crystal & space group & functional & volume [Å³/atom] \\
\hline
WCo$_{2}$Ni & I4/mmm, No. 139 & rev-vdW-DF2 & 11 \\
Ti$_{3}$TaNb$_{2}$Ru$_{6}$ & P-3m1, No. 164 & SevenNet-l3i5 (machine-learned potential) & 15 \\
Bi$_{3}$GaS$_{3}$Te$_{2}$Se & Pm, No. 6 & r2SCAN+rVV10 & 29 \\
LaVNiP$_{2}$ & I-4m2, No. 119 & r2SCAN & 17 \\